Relaxed structures from a DFT study of SiH3 adsorbed on Si-terminated CoSi2(111) precovered with 4.0 (Cp) per nm²

They can include metastable forms and reference structures, such as a clean host or a free molecule. Learned potentials proposed many of the starting structures, and made any amorphous part.

A slab (C30Co48H33Si97), relaxed in rev-vdW-DF2 with the first 72 atoms held:
208
Lattice="13.1029 0 0 -6.5515 11.3475 0 0 0 30" pbc="T T F"
Si 4.368 0 6
Si 10.919 0 6
Si 1.092 1.891 6
Si 7.643 1.891 6
Si -2.184 3.783 6
Si 4.368 3.783 6
Si 1.092 5.674 6
Si 7.643 5.674 6
Si -2.184 7.565 6
Si 4.368 7.565 6
Si -5.46 9.456 6
Si 1.092 9.456 6
Co 2.184 0 6.772
Co 8.735 0 6.772
Co -1.092 1.891 6.772
Co 5.46 1.891 6.772
Co 2.184 3.783 6.772
Co 8.735 3.783 6.772
Co -1.092 5.674 6.772
Co 5.459 5.674 6.772
Co -4.368 7.565 6.772
Co 2.184 7.565 6.772
Co -1.092 9.456 6.772
Co 5.459 9.456 6.772
Si 0 0 7.544
Si 6.551 0 7.544
Si 3.276 1.891 7.544
Si 9.827 1.891 7.544
Si 0 3.783 7.544
Si 6.551 3.783 7.544
Si -3.276 5.674 7.544
Si 3.276 5.674 7.544
Si 0 7.565 7.544
Si 6.551 7.565 7.544
Si -3.276 9.456 7.544
Si 3.276 9.456 7.544
Si 2.184 0 9.088
Si 8.735 0 9.088
Si -1.092 1.891 9.088
Si 5.46 1.891 9.088
Si 2.184 3.783 9.088
Si 8.735 3.783 9.088
Si -1.092 5.674 9.088
Si 5.459 5.674 9.088
Si -4.368 7.565 9.088
Si 2.184 7.565 9.088
Si -1.092 9.456 9.088
Si 5.459 9.456 9.088
Co 0 0 9.861
Co 6.551 0 9.861
Co 3.276 1.891 9.861
Co 9.827 1.891 9.861
Co 0 3.783 9.861
Co 6.551 3.783 9.861
Co -3.276 5.674 9.861
Co 3.276 5.674 9.861
Co 0 7.565 9.861
Co 6.551 7.565 9.861
Co -3.276 9.456 9.861
Co 3.276 9.456 9.861
Si 4.368 0 10.633
Si 10.919 0 10.633
Si 1.092 1.891 10.633
Si 7.643 1.891 10.633
Si -2.184 3.783 10.633
Si 4.368 3.783 10.633
Si 1.092 5.674 10.633
Si 7.643 5.674 10.633
Si -2.184 7.565 10.633
Si 4.368 7.565 10.633
Si -5.46 9.456 10.633
Si 1.092 9.456 10.633
Si 0 0.007 12.178
Si 3.266 1.871 12.188
Si 9.838 1.891 12.17
Si 0.006 3.765 12.168
Si 6.546 3.803 12.164
Si -3.249 5.681 12.18
Si 3.28 5.684 12.173
Si 0.014 7.562 12.173
Si 6.566 7.56 12.167
Si -3.254 9.44 12.18
Si 3.272 9.479 12.179
Si 0.012 11.339 12.167
Co 7.649 1.903 12.916
Co -2.161 3.764 12.941
Co 4.35 3.787 12.931
Co 1.094 5.651 12.917
Co 4.377 7.581 12.922
Co -5.449 9.465 12.928
Co 10.932 0.024 13.001
Co 1.078 1.893 12.997
Co 7.666 5.674 12.962
Co -2.144 7.586 13.006
Co 1.071 9.456 12.994
Co -2.159 11.312 12.96
Si 5.459 1.897 13.607
Si -4.355 7.566 13.65
Si 8.727 0.012 13.664
Si 2.183 3.78 13.743
Si 8.736 3.79 13.695
Si -1.083 5.675 13.707
Si 5.469 5.686 13.679
Si 2.192 7.566 13.651
Si 5.473 9.454 13.662
Si -4.351 11.335 13.673
Si -1.084 1.881 13.804
Si -1.066 9.462 13.832
Si 7.598 1.87 15.198
Si 4.352 3.827 15.228
Si 10.909 3.782 15.18
Si 1.102 5.687 15.181
Si 1.086 1.839 15.302
Si 7.621 5.653 15.304
Si -2.064 7.569 15.343
Si 4.371 7.607 15.257
Si -5.459 9.472 15.251
Si -2.106 11.319 15.277
Si 4.442 11.305 15.344
Si 1.091 9.45 15.366
Co 5.429 1.952 15.852
Co 2.173 7.543 15.909
Co -4.303 7.575 15.907
Co 5.494 9.428 15.927
Co -4.315 11.34 15.948
Co 2.21 11.333 15.923
Co 8.752 3.728 16.014
Co -1.058 5.614 16.04
Co 5.4 5.704 16.008
Co 2.172 3.796 16.166
Co -1.087 1.886 16.286
Co -1.021 9.51 16.329
Si 9.759 1.841 16.475
Si 0.026 3.802 16.515
Si 3.311 1.865 16.569
Si 3.254 5.726 16.55
Si -3.29 9.45 16.606
Si 6.556 3.808 16.689
Si 9.797 5.722 16.669
Si 6.645 7.579 16.712
Si 6.634 0.21 16.813
Si 0.088 7.476 16.817
Si 3.301 9.4 16.847
Si -6.457 11.273 16.879
C 9.706 3.249 18.007
C -1.246 4.528 18.007
C 10.902 2.254 18.086
C -0.942 3.004 18.091
C 5.361 5.721 18.092
C 10.322 4.657 18.184
H 6.896 2.009 18.313
C -0.568 9.255 18.293
C -2.038 9.413 18.375
Si 2.262 3.743 18.487
C 6.142 4.46 18.507
C 6.216 6.928 18.509
H 4.393 5.758 18.625
H -5.071 9.062 18.58
C 6.666 0.989 18.673
H 8.932 2.996 18.738
H -0.657 5.077 18.746
C -0.235 7.859 18.747
H 0.069 10.034 18.717
H -2.403 10.39 18.711
H 10.811 1.418 18.785
H -0.182 2.685 18.809
C 3.012 9.195 18.832
H 1.983 9.601 18.796
H 5.699 10.258 18.837
C 6.645 10.831 18.826
H 2.527 6.969 18.928
H 5.526 3.687 18.993
H 5.655 7.731 19.007
H 4.442 1.262 19.126
H 1.767 2.452 19.078
C -2.514 8.201 19.072
H 3.597 3.879 19.15
H 1.44 4.805 19.191
H 10.066 5.059 19.18
C -5.309 9.955 19.155
H 8.762 0.477 19.341
C 7.286 6.336 19.344
C -1.486 7.352 19.31
H 0.678 7.717 19.332
C 7.238 4.986 19.354
C 3.018 7.817 19.399
H -3.547 8.024 19.354
C 5.424 0.955 19.486
C 7.714 0.528 19.611
C 3.802 9.963 19.831
H 3.97 11.035 19.8
C 0.117 0.498 19.909
H 7.897 4.347 19.944
H -1.573 6.419 19.862
H 7.988 6.935 19.925
H -0.642 1.256 20.081
C -4.67 10.431 20.262
C 3.724 7.8 20.562
C 1.174 0.255 20.735
C 5.724 0.491 20.734
H -3.787 10.003 20.735
C 7.148 0.226 20.815
C 4.215 9.138 20.833
H 3.905 6.925 21.187
H 5.013 0.341 21.547
H 1.438 0.832 21.621
H 4.818 9.431 21.692
H 1.122 11.194 21.692

A slab (C30Co48H33Si97), relaxed in rev-vdW-DF2 with the first 72 atoms held:
208
Lattice="13.1029 0 0 -6.5515 11.3475 0 0 0 30" pbc="T T F"
Si 4.368 0 6
Si 10.919 0 6
Si 1.092 1.891 6
Si 7.643 1.891 6
Si -2.184 3.783 6
Si 4.368 3.783 6
Si 1.092 5.674 6
Si 7.643 5.674 6
Si -2.184 7.565 6
Si 4.368 7.565 6
Si -5.46 9.456 6
Si 1.092 9.456 6
Co 2.184 0 6.772
Co 8.735 0 6.772
Co -1.092 1.891 6.772
Co 5.46 1.891 6.772
Co 2.184 3.783 6.772
Co 8.735 3.783 6.772
Co -1.092 5.674 6.772
Co 5.459 5.674 6.772
Co -4.368 7.565 6.772
Co 2.184 7.565 6.772
Co -1.092 9.456 6.772
Co 5.459 9.456 6.772
Si 0 0 7.544
Si 6.551 0 7.544
Si 3.276 1.891 7.544
Si 9.827 1.891 7.544
Si 0 3.783 7.544
Si 6.551 3.783 7.544
Si -3.276 5.674 7.544
Si 3.276 5.674 7.544
Si 0 7.565 7.544
Si 6.551 7.565 7.544
Si -3.276 9.456 7.544
Si 3.276 9.456 7.544
Si 2.184 0 9.088
Si 8.735 0 9.088
Si -1.092 1.891 9.088
Si 5.46 1.891 9.088
Si 2.184 3.783 9.088
Si 8.735 3.783 9.088
Si -1.092 5.674 9.088
Si 5.459 5.674 9.088
Si -4.368 7.565 9.088
Si 2.184 7.565 9.088
Si -1.092 9.456 9.088
Si 5.459 9.456 9.088
Co 0 0 9.861
Co 6.551 0 9.861
Co 3.276 1.891 9.861
Co 9.827 1.891 9.861
Co 0 3.783 9.861
Co 6.551 3.783 9.861
Co -3.276 5.674 9.861
Co 3.276 5.674 9.861
Co 0 7.565 9.861
Co 6.551 7.565 9.861
Co -3.276 9.456 9.861
Co 3.276 9.456 9.861
Si 4.368 0 10.633
Si 10.919 0 10.633
Si 1.092 1.891 10.633
Si 7.643 1.891 10.633
Si -2.184 3.783 10.633
Si 4.368 3.783 10.633
Si 1.092 5.674 10.633
Si 7.643 5.674 10.633
Si -2.184 7.565 10.633
Si 4.368 7.565 10.633
Si -5.46 9.456 10.633
Si 1.092 9.456 10.633
Si 13.016 0.004 12.145
Si -0.077 11.329 12.143
Si 3.338 1.924 12.163
Si 9.876 1.924 12.17
Si -0.079 3.793 12.172
Si 6.489 3.801 12.165
Si -3.23 5.688 12.192
Si 3.327 5.658 12.195
Si -0.077 7.548 12.182
Si 6.477 7.546 12.166
Si -3.207 9.42 12.17
Si 3.335 9.403 12.184
Co 1.071 1.913 12.874
Co 7.599 1.901 12.855
Co 1.065 5.664 12.902
Co 7.618 5.683 12.897
Co 1.069 9.425 12.892
Co 7.617 9.431 12.858
Co 4.367 0.003 13.113
Co 10.909 0.006 13.099
Co 4.396 3.77 13.19
Co 10.903 3.801 13.19
Co 4.381 7.52 13.216
Si 8.668 0 13.324
Co -2.181 7.575 13.253
Si -4.435 11.34 13.289
Si 2.141 3.788 13.548
Si 8.666 3.787 13.517
Si 8.684 7.562 13.54
Si 2.131 7.545 13.56
Si 5.529 9.453 13.736
Si -1.021 1.91 13.762
Si 5.555 1.872 13.816
Si -1.005 5.68 13.808
Si -0.994 9.463 13.814
Si 5.574 5.652 13.877
Si 7.927 1.842 15.135
Si 1.342 1.905 15.197
Si 1.4 5.618 15.233
Si 7.934 5.725 15.214
Si 1.43 9.42 15.223
Si -5.128 9.489 15.172
Co 2.604 0.036 15.355
Si 4.831 0.034 15.397
Si 11.393 0.008 15.44
Co 2.648 11.329 15.389
Si 4.821 3.7 15.462
Si -1.763 3.828 15.532
Si 4.862 7.556 15.51
Si -1.701 7.612 15.577
Co 9.092 3.796 15.705
Co -3.933 7.62 15.732
Co 2.616 3.706 15.756
Co 2.625 7.516 15.761
Co 5.885 9.473 16.016
Co -0.749 1.924 16.061
Co -0.654 5.701 16.096
Co -0.644 9.537 16.136
Co 5.893 1.838 16.323
Co 5.88 5.591 16.362
Si 3.585 5.614 16.472
Si 0.573 0.022 16.615
Si 10.035 1.829 16.591
Si 7.088 3.696 16.565
Si 3.568 9.525 16.629
Si -3.003 9.639 16.608
Si 3.515 1.744 16.712
Si -3.013 5.697 16.699
Si 7.13 7.643 16.698
Si 0.732 11.341 16.738
Si 0.543 3.746 16.843
Si 0.596 7.599 16.845
C 2.852 0.706 18.233
C 1.892 11.323 18.277
C 1.334 0.418 18.363
C 9.33 1.257 18.352
C 6.557 5.827 18.374
C 2.927 10.16 18.389
C -3.101 10.619 18.368
C 5.133 5.729 18.531
H -1.784 8.421 18.534
Si 5.822 2.118 18.618
H 10.897 3.342 18.588
H 2.249 5.662 18.644
H -1.628 5.963 18.571
C 6.931 7.26 18.589
H 0.771 1.291 18.712
H 7.248 5.047 18.704
C -2.653 5.561 18.654
H -2.053 10.648 18.686
H 8.789 2.119 18.76
C 0.636 4.075 18.827
H 4.641 4.789 18.777
H -0.265 4.704 18.916
C 0.299 7.586 18.857
H 2.477 9.276 18.864
H 0.052 6.518 18.953
C 4.653 7.032 18.969
C 5.692 7.907 19.015
H 4.644 2.893 19.134
C 10.414 4.156 19.122
H 3.613 7.284 19.138
H 7.853 7.479 19.125
C -0.859 8.483 19.098
C 10.452 0.794 19.209
H 3.127 1.24 19.167
C 1.887 4.791 19.184
H 5.639 8.967 19.213
C 3.979 10.798 19.235
H 1.293 11.295 19.209
H 6.963 2.87 19.276
C -4.041 10.004 19.349
C -5.232 10.635 19.332
H 5.787 0.849 19.422
H 11.118 1.466 19.749
C -3.373 6.301 19.716
H -3.42 7.381 19.76
H 4.693 10.253 19.846
C 0.542 3.017 19.872
H 7.008 10.377 19.946
H -0.322 2.375 20.008
C 1.233 7.933 19.955
H -3.787 9.162 19.991
H 2.132 7.378 20.201
C -0.597 9.287 20.174
C 9.694 4.083 20.275
C 2.466 4.194 20.262
H -1.257 10.046 20.592
C 1.619 3.1 20.7
H 3.397 4.493 20.743
C 9.282 5.424 20.654
C 0.687 8.925 20.719
H 9.471 3.178 20.841
H 1.806 2.473 21.572
H 8.728 5.677 21.558
H 1.135 9.361 21.612

A slab (C30Co48H33Si97), relaxed in rev-vdW-DF2 with the first 72 atoms held:
208
Lattice="13.1029 0 0 -6.5515 11.3475 0 0 0 30" pbc="T T F"
Si 4.368 0 6
Si 10.919 0 6
Si 1.092 1.891 6
Si 7.643 1.891 6
Si -2.184 3.783 6
Si 4.368 3.783 6
Si 1.092 5.674 6
Si 7.643 5.674 6
Si -2.184 7.565 6
Si 4.368 7.565 6
Si -5.46 9.456 6
Si 1.092 9.456 6
Co 2.184 0 6.772
Co 8.735 0 6.772
Co -1.092 1.891 6.772
Co 5.46 1.891 6.772
Co 2.184 3.783 6.772
Co 8.735 3.783 6.772
Co -1.092 5.674 6.772
Co 5.459 5.674 6.772
Co -4.368 7.565 6.772
Co 2.184 7.565 6.772
Co -1.092 9.456 6.772
Co 5.459 9.456 6.772
Si 0 0 7.544
Si 6.551 0 7.544
Si 3.276 1.891 7.544
Si 9.827 1.891 7.544
Si 0 3.783 7.544
Si 6.551 3.783 7.544
Si -3.276 5.674 7.544
Si 3.276 5.674 7.544
Si 0 7.565 7.544
Si 6.551 7.565 7.544
Si -3.276 9.456 7.544
Si 3.276 9.456 7.544
Si 2.184 0 9.088
Si 8.735 0 9.088
Si -1.092 1.891 9.088
Si 5.46 1.891 9.088
Si 2.184 3.783 9.088
Si 8.735 3.783 9.088
Si -1.092 5.674 9.088
Si 5.459 5.674 9.088
Si -4.368 7.565 9.088
Si 2.184 7.565 9.088
Si -1.092 9.456 9.088
Si 5.459 9.456 9.088
Co 0 0 9.861
Co 6.551 0 9.861
Co 3.276 1.891 9.861
Co 9.827 1.891 9.861
Co 0 3.783 9.861
Co 6.551 3.783 9.861
Co -3.276 5.674 9.861
Co 3.276 5.674 9.861
Co 0 7.565 9.861
Co 6.551 7.565 9.861
Co -3.276 9.456 9.861
Co 3.276 9.456 9.861
Si 4.368 0 10.633
Si 10.919 0 10.633
Si 1.092 1.891 10.633
Si 7.643 1.891 10.633
Si -2.184 3.783 10.633
Si 4.368 3.783 10.633
Si 1.092 5.674 10.633
Si 7.643 5.674 10.633
Si -2.184 7.565 10.633
Si 4.368 7.565 10.633
Si -5.46 9.456 10.633
Si 1.092 9.456 10.633
Si 6.553 0.022 12.163
Si 3.273 1.895 12.176
Si 9.839 1.905 12.16
Si -0.005 3.765 12.175
Si 6.532 3.825 12.171
Si -3.263 5.697 12.179
Si 3.258 5.667 12.175
Si 6.556 7.548 12.188
Si -0.008 7.56 12.173
Si 3.265 9.442 12.171
Si -3.257 9.453 12.171
Si -6.538 11.325 12.178
Co 7.645 1.952 12.927
Co -2.19 3.792 12.949
Co 4.36 7.556 12.94
Co -5.431 9.436 12.942
Co -2.17 11.344 12.934
Co 4.377 11.345 12.933
Co 1.086 1.873 12.962
Co 4.363 3.79 12.969
Co 1.063 5.665 12.951
Co 7.668 5.675 12.99
Co -2.172 7.591 13.002
Co 1.06 9.46 12.969
Si 8.732 0.024 13.56
Si 2.183 0 13.703
Si 5.454 1.922 13.692
Si 12.021 1.872 13.712
Si 2.168 3.771 13.671
Si -1.09 5.678 13.734
Si 5.451 5.681 13.725
Si 2.17 7.553 13.656
Si 5.463 9.439 13.674
Si 8.746 3.807 13.755
Si -4.349 7.566 13.77
Si -1.081 9.47 13.782
Si 4.362 0.029 15.167
Si 7.629 1.976 15.184
Si -2.152 3.746 15.187
Si 7.615 9.461 15.226
Si 1.042 1.782 15.315
Si 4.377 3.807 15.317
Si 7.6 5.637 15.282
Si 1.026 5.677 15.297
Si -2.074 7.586 15.289
Si 4.336 7.554 15.284
Si 1.109 9.374 15.303
Si 4.406 11.244 15.251
Co 8.719 0.004 15.789
Co 2.129 3.74 15.932
Co 2.19 7.522 15.918
Co 5.484 1.876 16.018
Co 5.477 9.428 15.972
Co -4.324 11.284 16.038
Co 11.964 1.813 16.053
Co -1.135 5.654 16.088
Co 5.475 5.724 16.082
Co 8.734 3.762 16.232
Co -4.343 7.543 16.177
Co -1.074 9.474 16.258
Si 6.622 0.048 16.389
Si 9.81 1.784 16.424
Si -3.258 5.679 16.514
Si -3.293 9.445 16.515
Si 6.535 7.614 16.605
Si 3.228 1.961 16.678
Si 0.029 3.736 16.671
Si 3.183 5.614 16.724
Si 6.482 3.777 16.806
Si 3.276 9.492 16.781
Si 0.092 7.519 16.93
Si -6.508 11.278 16.88
C 5.433 0.832 17.952
C 10.966 2.395 18.003
C 9.515 2.95 18.049
C -2.062 4.889 18.025
C -0.824 10.649 18.022
C -3.279 10.925 18
C 9.559 4.413 18.065
C -2.097 9.912 18.082
C 3.911 0.969 18.175
C -1.207 3.615 18.177
C 5.415 5.735 18.177
C 3.926 5.61 18.52
Si -4.344 7.538 18.478
C 6.08 4.415 18.625
H 6.049 1.379 18.676
H 8.815 2.458 18.735
H 5.866 6.6 18.695
H 1.971 8.95 18.689
C 2.873 9.598 18.712
H -0.03 10.337 18.704
H -4.045 10.714 18.748
H 8.366 0.267 18.797
H 11.089 1.619 18.76
H 8.909 4.908 18.793
H 0.905 5.227 18.785
H -1.877 5.592 18.835
H -2.174 9.128 18.842
C 0.018 0.117 18.854
H 12.021 0.209 18.947
H 0.789 2.278 18.884
H -1.135 7.092 18.913
C -0.052 7.298 18.942
H 3.484 6.469 19.039
H -3.04 7.156 19.136
H -4.598 8.851 19.119
H 3.679 1.362 19.177
H -0.751 3.596 19.183
H 7.017 4.546 19.19
H 7.81 6.628 19.209
C 3.82 4.342 19.278
C 2.511 10.929 19.276
C 0.738 1.314 19.383
C 5.011 3.711 19.373
C 0.772 6.136 19.372
H 4.328 8.093 19.626
H 2.884 3.974 19.703
C 3.831 9.056 19.709
H 6.529 9.391 19.769
C 6.936 10.394 19.819
H 5.176 2.786 19.926
C 0.164 8.288 20.039
H -0.387 9.215 20.164
C 1.396 0.973 20.526
C 1.404 6.436 20.544
C 3.169 11.118 20.454
C 3.982 9.947 20.726
C -5.391 10.918 20.81
C 1.002 7.757 20.972
H 9.651 0.648 21.098
H 2.015 1.639 21.13
H 2.103 5.794 21.08
H 4.626 9.826 21.596
H -5.001 10.376 21.672
H 1.307 8.237 21.9

A slab (C30Co48H33Si97), relaxed in rev-vdW-DF2 with the first 72 atoms held:
208
Lattice="13.1029 0 0 -6.5515 11.3475 0 0 0 30" pbc="T T F"
Si 4.368 0 6
Si 10.919 0 6
Si 1.092 1.891 6
Si 7.643 1.891 6
Si -2.184 3.783 6
Si 4.368 3.783 6
Si 1.092 5.674 6
Si 7.643 5.674 6
Si -2.184 7.565 6
Si 4.368 7.565 6
Si -5.46 9.456 6
Si 1.092 9.456 6
Co 2.184 0 6.772
Co 8.735 0 6.772
Co -1.092 1.891 6.772
Co 5.46 1.891 6.772
Co 2.184 3.783 6.772
Co 8.735 3.783 6.772
Co -1.092 5.674 6.772
Co 5.459 5.674 6.772
Co -4.368 7.565 6.772
Co 2.184 7.565 6.772
Co -1.092 9.456 6.772
Co 5.459 9.456 6.772
Si 0 0 7.544
Si 6.551 0 7.544
Si 3.276 1.891 7.544
Si 9.827 1.891 7.544
Si 0 3.783 7.544
Si 6.551 3.783 7.544
Si -3.276 5.674 7.544
Si 3.276 5.674 7.544
Si 0 7.565 7.544
Si 6.551 7.565 7.544
Si -3.276 9.456 7.544
Si 3.276 9.456 7.544
Si 2.184 0 9.088
Si 8.735 0 9.088
Si -1.092 1.891 9.088
Si 5.46 1.891 9.088
Si 2.184 3.783 9.088
Si 8.735 3.783 9.088
Si -1.092 5.674 9.088
Si 5.459 5.674 9.088
Si -4.368 7.565 9.088
Si 2.184 7.565 9.088
Si -1.092 9.456 9.088
Si 5.459 9.456 9.088
Co 0 0 9.861
Co 6.551 0 9.861
Co 3.276 1.891 9.861
Co 9.827 1.891 9.861
Co 0 3.783 9.861
Co 6.551 3.783 9.861
Co -3.276 5.674 9.861
Co 3.276 5.674 9.861
Co 0 7.565 9.861
Co 6.551 7.565 9.861
Co -3.276 9.456 9.861
Co 3.276 9.456 9.861
Si 4.368 0 10.633
Si 10.919 0 10.633
Si 1.092 1.891 10.633
Si 7.643 1.891 10.633
Si -2.184 3.783 10.633
Si 4.368 3.783 10.633
Si 1.092 5.674 10.633
Si 7.643 5.674 10.633
Si -2.184 7.565 10.633
Si 4.368 7.565 10.633
Si -5.46 9.456 10.633
Si 1.092 9.456 10.633
Si 9.778 5.667 12.146
Si 6.574 7.529 12.147
Si -3.32 9.454 12.147
Si 0.009 0.023 12.158
Si 6.549 0.005 12.162
Si 3.217 1.893 12.153
Si 9.763 1.902 12.151
Si 0.045 3.813 12.161
Si 6.56 3.775 12.156
Si 3.218 5.663 12.162
Si 0.023 7.536 12.164
Si 3.23 9.435 12.157
Co 4.329 3.774 12.896
Co 10.894 3.79 12.875
Co 4.36 7.536 12.874
Co -2.242 7.554 12.948
Co 10.862 0.003 12.957
Co 7.599 9.454 13.029
Co -2.24 11.344 12.987
Co 7.622 1.931 13.129
Co 1.083 1.956 13.139
Co 7.631 5.625 13.06
Co 1.063 9.426 13.055
Co 1.103 5.667 13.171
Si 5.399 1.906 13.526
Si 11.965 1.921 13.48
Si -1.129 5.665 13.53
Si -1.123 9.446 13.517
Si 5.418 9.425 13.491
Si 2.154 0.001 13.603
Si 8.705 -0.001 13.596
Si 5.416 5.652 13.56
Si 8.707 7.558 13.607
Si 2.277 7.564 13.732
Si 2.293 3.813 13.828
Si 8.834 3.793 13.766
Si -1.828 3.764 15.152
Si 4.671 3.756 15.195
Si 4.824 7.534 15.193
Si -1.639 7.61 15.217
Si 5.039 11.344 15.161
Si 8.116 5.689 15.347
Si 1.703 9.488 15.341
Si -1.548 11.281 15.255
Si 1.737 1.892 15.4
Si 8.253 1.891 15.395
Si 1.68 5.751 15.447
Si -4.846 9.448 15.369
Co -0.474 1.93 15.619
Co 6.063 9.396 15.646
Co 9.429 0.022 15.748
Co 6.028 1.901 15.672
Co -0.568 5.662 15.714
Co -0.447 9.425 15.671
Co 5.892 5.654 15.781
Co -3.79 7.531 15.79
Co -3.722 11.327 15.752
Co 2.756 7.654 16.089
Co 9.222 3.806 16.247
Co 2.656 3.829 16.354
Si 6.915 3.789 16.426
Si 3.946 9.509 16.425
Si 0.359 3.797 16.501
Si -2.686 5.709 16.507
Si 0.545 0.02 16.59
Si 10.54 1.828 16.621
Si 7.176 0.026 16.665
Si 3.96 1.725 16.678
Si 0.442 7.538 16.715
Si -2.603 9.432 16.68
Si 7.094 7.531 16.752
Si 3.862 5.72 16.881
H 1.777 3.913 17.653
C 2.709 7.784 18.142
C 9.25 3.276 18.222
C 9.861 4.613 18.331
Si 3.542 3.172 18.366
H -5.622 10.06 18.41
C 10.333 2.27 18.513
C 1.217 7.64 18.509
C -6.14 11.034 18.496
C 7.055 0.066 18.613
H 8.258 3.087 18.641
C 3.422 6.515 18.644
H 3.152 8.675 18.62
H -3.846 9.053 18.641
C -2.751 9.231 18.61
H 6.272 5.177 18.653
H 9.223 5.424 18.7
H 5.777 7.848 18.711
H -0.333 10.683 18.706
H -2.183 7.04 18.814
C 6.786 7.395 18.755
H 4.84 10.231 18.785
H 5.784 1.922 18.942
H 4.753 3.881 18.888
C -1.893 4.395 18.875
C -1.621 3.064 18.965
H 0.769 8.527 18.981
H 10.065 1.371 19.076
H -1.189 5.193 19.095
H 2.172 0.896 19.244
C 6.773 5.971 19.198
H 4.357 6.691 19.191
C -2.101 8.041 19.224
C 5.656 10.834 19.18
C 6.601 1.304 19.301
H -0.674 2.629 19.282
H 2.207 10.042 19.304
H 3.886 0.028 19.394
C 1.164 0.553 19.433
C 1.188 6.444 19.385
H 2.692 2.843 19.544
C 2.392 5.845 19.477
C -2.403 10.334 19.547
C 1.614 10.932 19.485
C 7.57 8.065 19.843
H 0.303 6.127 19.936
H 7.68 9.135 19.985
H 2.602 4.992 20.123
C 7.497 5.834 20.342
C 12.23 0.128 20.38
C 7.31 1.479 20.448
C -1.504 8.405 20.39
C 0.407 0.797 20.537
C 8.284 0.408 20.563
C -1.691 9.83 20.592
C 7.984 7.137 20.747
H 7.681 4.898 20.872
H 11.422 0.144 21.111
H -0.975 7.746 21.079
H 7.17 2.283 21.172
H 8.988 0.286 21.385
H 0.704 1.393 21.4
H -1.288 10.405 21.426
H 8.557 7.347 21.649
